First-principles data

Task: estimate the ωB97X-D3(BJ) result for gaseous NMe2 (name: dimethylaminyl radical).
Answer: shortest C–H bond length 1.091 Å, length of the longest C–H bond 1.101 Å and distance between bonded carbon and nitrogen atoms 1.437 Å

Task: estimate the B2GP-PLYP-D3(BJ)//ωB97X-D3(BJ) result for the gas-phase dissociative electron attachment e⁻ + Hhfac → CF3C(OH)CC(O)CF3⁻ + H (parent molecule: hexafluoroacetylacetone (enol)) (remark: not checked against measurements).
Answer: 0 K thermochemical threshold energy 1.69 eV